Computed values

La3YAs4 (Cmmm) (on the lattice of La3YSb4) was studied in WC, where its computed bandgap energy equals 0.00 eV.
Within GW (G₀W₀@HSE06), Cu2CdSiSTe2Se (Cm) is found to have a computed bandgap energy of 1.29 eV.
AlIn$_3$As$_4$ (Pm) was studied in DFT-PBEsol (remark: doubtful: the gap is so narrow that the bands may be crossed or inverted), where its computed bandgap energy equals 0.10 eV.
Within HSE06+D3(BJ), Al$_2$Se$_5$ (C2/m) (ε_[010] = -3%, uniaxial) (remark: doubtful: the k-points may have missed a band edge, or a crossing of bands) is found to have a computed bandgap energy of 2.14 eV.
BiPb$_2$SbSe$_5$ (Cm) (lattice fixed to that of Sn$_2$BiSbSe$_5$) was studied in DFT (LDA), where its computed bandgap energy equals 0.31 eV.
Zn$_2$HgMg$_2$Se$_5$ (I$\bar{4}$m2) (under an applied pressure of 2 GPa) was studied in HISS+SOC, where its computed bandgap energy equals 2.27 eV.
Within DFT-HSE06, NiRh3Al8 (Pm-3m) is found to have a computed bandgap energy of 0.00 eV.
PtRu (P4/nmm) was studied in DFT-HSE06, where its computed bandgap energy equals 0.00 eV.
InSrBa$_2$N (P4/mmm) was studied in DFT (LDA), where its computed bandgap energy equals 0.00 eV.
CdCaNaSb (F$\bar{4}$3m) was studied in DFT-HSE06, where its computed bandgap energy equals 0.26 eV.
Within WC, Sr$_2$Ge$_3$Al$_5$ (P$\bar{4}$m2) is found to have a computed bandgap energy of 0.00 eV.
TiNa$_2$Cs$_2$Te$_4$ (C222) was studied in PBEsol+DMFT, where its computed bandgap energy equals 1.39 eV.
Zr$_3$MgN (Pmmm) (under an applied pressure of 4 GPa) was studied in DFT (LDA), where its computed bandgap energy equals 0.00 eV.
Within r2SCAN+D3(BJ)-ATM, Fr2AgGaF6 (Fm-3m) (-0.75% biaxial strain in the (111) plane) is found to have a computed bandgap energy of 3.34 eV.
Within mTASK, RuInTlH$_6$ (P312) is found to have a computed bandgap energy of 2.69 eV.
Within DFT (LDA), ReK$_2$RbO$_4$ (I$\bar{4}$) ((001) plane strained biaxially by +1.6%, remaining dimensions unchanged) is found to have a computed bandgap energy of 1.92 eV.